Calculations on the (100) surface of Ti2HfC3 [I4/mmm] (film thickness 9.4 Å) with BEEF-vdW yield a work function of 3.93 eV.